| formula | case | method | remark | highest filled level relative to the wurtzite film's (aligned at the anions) [eV] | lowest empty level relative to the wurtzite film's (aligned at the anions) [eV] |
|---|---|---|---|---|---|
| silicon-doped, cation-deficient Al0.75Sc0.25N, hexagonal BN-like polymorph with planarity enforced, 6.25% dopant and 2.08% compensating vacancies on cation sites | in-plane lattice fixed to that of wurtzite (0001) at +1% biaxial strain, one Al32Sc12Si3N48 special quasirandom structure | HSE06 on r2SCAN+rVV10 geometries | not checked against measurements | 0.63 | -0.31 |
| magnesium and silicon co-doped AlN, hexagonal BN-like polymorph with planarity enforced, 16.7% and 16.7% of cation sites respectively | in-plane lattice fixed to that of wurtzite (0001) at -3% biaxial strain, one Al32Mg8Si8N48 special quasirandom structure | HSE06 on r2SCAN+rVV10 geometries | not checked against measurements | 0.34 | -0.09 |